Simulation summary

## ZrTi7Au2Ag2 (space group I4mm), +2.25% biaxial strain in the (001) plane
WC results
computed band gap: 0.0 eV

## C3H20N4O10 (space group Fmm2, #42), 1 GPa
r²SCAN+D3(BJ)-ATM results
remark: doubtful
hole mass (harmonic mean over directions): 5.863 m_e

## Ti3Pt2Cu2Al (space group Pmm2, #25)
DFT-PBEsol results
density of states within about 0.2 eV of the Fermi level: 0.832 states/eV per atom

## AlB2-type chromium diboride, uniaxial strain ε = +1% along [0001]
DFT (LDA) results
net moment: 0.0 μB/atom